Formula & Space group & System & Method & Remark & Result \\
\hline
gaseous Mg(NH2)2 & - & name: diamidomagnesium & ωB97M-V//ωB97X-D3(BJ) & - & Mg 3s character of the excess-electron orbital in the relaxed anion 50 %; N 2s character of the excess-electron orbital in the relaxed anion 6 %; N 2p character of the excess-electron orbital in the relaxed anion 4 %; share of the attached electron's orbital in the relaxed anion not accounted for by the isolated atoms' occupied shells 39 %; r_rms of the extra electron's orbital in the relaxed anion 3.0 angstrom \\
reaction Rh(acac)(cod)* → Rh(cod)* + acac* on Rh(111) precovered with 1.3 acac per nm² & - & 1.57 nm² cell, acac: acetylacetonate, cod: 1,5-cyclooctadiene & RPBE//rev-vdW-DF2 & the clean surface's value is doubtful & transition-state energy relative to that on the clean surface, both referenced to the gas phase 0.90 eV \\
GeSi3 & P-4m2, no. 115 & Li_{Si} defect, ordered alloy, Wyckoff position 2g with 2 Si and 2 Ge neighbors at an average distance of 2.38 Å & hybrid DFT (HSE06) & a charge may not be stable; this method missed its lab check & highest stable defect charge state 1 e; lowest stable charge state -2 e \\
gas-phase dissociative electron attachment e⁻ + Si(nBu)F3 → SiF3⁻ + nBu & - & - & r2SCAN-D4//ωB97X-D3(BJ) & not checked against measurements & thermodynamic threshold (T = 0 K) 1.72 eV \\
trinickel silicide & Pm-3m, no. 221 & V_Si–F complex, F at a site neighboring 12 Ni & DFT (r2SCAN) & - & Bader charge on F -0.74 e; volume of the F atom's Bader basin 9.4 Å³ \\
gas-phase dissociation Ni(CO)(CNMe) → Ni(CNMe) + CO & - & CNMe: methyl isocyanide & ωB97M-V//ωB97X-D3(BJ) & not checked against measurements & bond dissociation energy at 0 K 1.95 eV \\
amorphous Si3N4 with 4.3 NH2 and 4.3 NH per nm² & - & reaction [C3H6Cl2Si]H* + RuO4 → [C3H6Cl2Si]ORuO2(OH)* at a full inhibitor layer of trichloro(propyl)silane (bound by Si(nPr)Cl3 + H* → SiC3H7Cl2* + HCl; 2.6 per nm²), 1.16 nm² cell & HSE06-D3(BJ)//r2SCAN+rVV10 & not checked against measurements; its edge-sharing tetrahedra may be unusually reactive; its electronic state is in doubt; one patch of a glass that a learned potential made; the slab has a lower form & ETS relative to the separated reactants 0.65 eV; activation energy from the adsorbed state 1.05 eV \\
gas-phase reaction Nb(nPr)Cl4 → NbCl4 + nPr & - & - & ωB97M-V//PBE0-D3(BJ) & not checked against measurements & bond dissociation enthalpy (BDE) at 298 K 147.6 kJ/mol; ΔrG (298 K, 1 bar) 89 kJ/mol; ΔrG (500 K, 1 bar) 48 kJ/mol; ΔrG (700 K, 1 bar) 8 kJ/mol \\
Ru(dmbd)(CO)2 adsorbed on Ru(10-11) & - & dmbd: 2,3-dimethylbutadiene & optB88-vdW//rev-vdW-DF2 & the same calculation in rev-vdW-DF2 missed its lab check & ΔE_form (ref. Ru(s), CH4(g), H2O(g), H2(g)) 5.54 eV \\
SiH(NMe2)3 adsorbed on hydroxylated monoclinic HfO2(-111), with 2.3 terminal OH and 2.3 bridging OH per nm² & - & associative (non-dissociative) adsorption at 0.76 nm⁻² & rev-vdW-DF2//r2SCAN+rVV10 & not checked against measurements & energy of adsorption, negative when adsorption is favorable -1.04 eV \\
interstitial H near the interface of amorphous Al2O3 on amorphous InGaZn4O7 & - & 0.8 Å into the amorphous Al2O3 from interface 1, bonded to 1 O at charge +1, bonded to 1 Ga at charge -1 & HISS & one site in one model; one charge is only metastable; includes a wider rearrangement of the stack; the same calculation in HSE06 missed its lab check & Et − Ev (+1/-1), a-InGaZn4O7 3.56 eV \\
gas-phase reaction HfCp2Me2 + NH3 → HfCp2Me(NH2) + CH4 & - & - & r2SCAN-D4//PBE0-D3(BJ) & not checked against measurements; the barrier from the reactants' complex may be much higher & one-step activation enthalpy at 298 K relative to the separated reactants 68.7 kJ/mol \\
zirconium carbide & Fm-3m, no. 225 & (1 1 0) surface, 16.7 Å thick slab, stepped cleavage, 4.71 × 6.66 Å surface cell, C atom 1.46 Å below the topmost atom & DFT (r2SCAN) & - & QTAIM atomic charge -1.88 e; closest C-Zr contact 2.152 angstrom \\
otherwise hydrogen-covered germanium (110) surface & - & reaction Si3H8(g) → SiH(SiH3)2* + H* (dissociative adsorption) at two bonded surface atoms (bare Ge and bare Ge), 1.36 nm² slab cell & transition-state theory on rev-vdW-DF2//r2SCAN+rVV10 & r2SCAN+rVV10 missed its lab check on barriers & common logarithm of the barrier-crossing frequency per free site, in s⁻¹, from the gas at 1 Torr and 300 °C -2.8; common logarithm of the barrier-crossing frequency per free site, in s⁻¹, from the gas at 1 Torr and 400 °C -2.3; common logarithm of the barrier-crossing frequency per free site, in s⁻¹, from the gas at 1 Torr and 500 °C -1.9; log10 of the rate constant in s⁻¹ from the adsorbed state at 300 °C 5.3; log10 of the rate constant in s⁻¹ from the adsorbed state at 400 °C 6.3; log10 of the rate constant in s⁻¹ from the adsorbed state at 500 °C 7.0 \\
single chlorine solute atom on a substitutional site 1.9 Å below the (100) surface of palladium & - & - & r2SCAN+rVV10 on rescaled rev-vdW-DF2 geometries & the same calculation in rev-vdW-DF2 missed its lab check on pure metals; metastable, as the impurity lies over 1 eV lower away from the site & E_sub (Cl from HCl(g) − ½H2(g), Pd to Pd(s)) 2.14 eV; impurity segregation energy, E(this site) − E(same site type 3.9 Å deep) 0.09 eV \\
silicon-I & - & S_{Si}-C_{Si}, charge 0, C3v symmetry, atom: the defect's S, with 3 Si as neighbours & DFT (r2SCAN) & - & single-atom spring constant k_max along the stiffest direction with all other atoms clamped 9.70 eV/Å²; on-site force constant along the intermediate principal axis (all other atoms fixed) 9.61 eV/Å²; on-site force constant along the softest direction (all other atoms fixed) 4.94 eV/Å² \\
LaNi2Si2 & I4/mmm, no. 139 & geometry optimized at the r²SCAN level & HSE06 + Boltzmann transport with a constant relaxation time & the same calculation in r2SCAN missed its lab check on Hall coefficients for a constant mean free path & ordinary RH at 295 K (H ∥ a, low-field limit, negative if electron-like) 1.86 ×10⁻¹⁰ m³/C; weak-field ordinary Hall constant at 295 K for a c-axis field (positive if hole-like) -1.75 ×10⁻¹⁰ m³/C; directionally averaged low-field Hall coefficient R0 at T = 295 K 0.658 ×10⁻¹⁰ m³/C \\
single Mo adatom on the Cu_0.75Mg_0.25 top layer of Cu(100) & - & - & r2SCAN+rVV10 & the adatom is metastable, as it's lower once it enters or rearranges the surface; the added element's arrangement is assumed & nearest-neighbor Cu distance at the lowest-energy site 2.51 angstrom; vertical adatom height in the most favourable adsorption site, referenced to the clean surface's outermost atom 1.56 angstrom; QTAIM (Bader) charge at the minimum-energy site 0.04 e; absolute Hirshfeld spin moment of the adatom at its most stable site 4.07 μB \\
gas-phase reaction La(thd)3 → La(thd)2 + thd & - & thd: 2,2,6,6-tetramethyl-3,5-heptanedionato & PBE0-D3(BJ) & - & d_reactant(La-O), leaving ligand 2.388 angstrom; total WMBO to the leaving ligand 0.93; QTAIM charge of the leaving ligand in the reactant -0.77 e; electronic dissociation energy to frozen fragments 597 kJ/mol \\
C2H6* on W(110) & - & - & optB88-vdW//rev-vdW-DF2 & the same calculation in rev-vdW-DF2 missed its lab check on binding energies & Gibbs adsorption energy within the harmonic approximation at 200 °C and 10 Pa 0.67 eV; Gibbs adsorption energy within the harmonic approximation at 300 °C and 10 Pa 0.86 eV; Gibbs adsorption energy within the harmonic approximation at 400 °C and 10 Pa 1.05 eV \\
gas-phase ligand exchange MoH2Cp2 + AlI3 → MoHCp2I + AlHI2 & - & - & ωB97X-D3(BJ) & - & entropy of reaction at 298 K and 1 bar 10.9 J/(mol K); ΔZPVE from reactants to products -0.5 kJ/mol \\
Ag & Fm-3m & Ta on Ag's site at the intrinsic stacking fault on (111) & PBEsol on r2SCAN geometries & not checked against measurements & E_seg at the site nearest the fault plane, negative for binding 0.066 eV; E_seg at the most stable site near the fault, negative for binding 0.005 eV \\
N at the coincidence interface of Ir(111) with bcc Ta(110) & - & one solute atom per 0.77 nm², matched at 6:5 surface cells, rotated by 19.5°, Ta strained by 0.8% and -1.3% & DFT (r2SCAN) & not checked against measurements; an idealized interface, with no sites tried inside the Ta & segregation energy at the most stable site, relative to an interstitial site in bulk Ir (negative = favorable segregation) -4.91 eV \\
dissociation of adsorbed C2H2 into 2 adsorbed CH on the Al/Co-terminated CoAl(110) surface & - & - & optB88-vdW//rev-vdW-DF2 & the same calculation in rev-vdW-DF2 missed its lab check & intrinsic activation energy of the surface step, from the adsorbed reactant 1.58 eV; transition-state energy relative to the gas-phase reactant -1.32 eV \\